DFT results

PBEsol on HSE06 geometries run on sapphire (Al₂O₃), La–C defect pair (La(Al)–C(Al)), charge -2, spin 1/2, about C1 symmetry, nucleus: Al with 3 O at 1.80 to 1.88 Å and 1 C at 2.11 Å, 2.11 Å from the atom with the most spin finished: ²⁷Al CQ = 5.38 MHz, Voronoi spin population of the atom = 0.017 electrons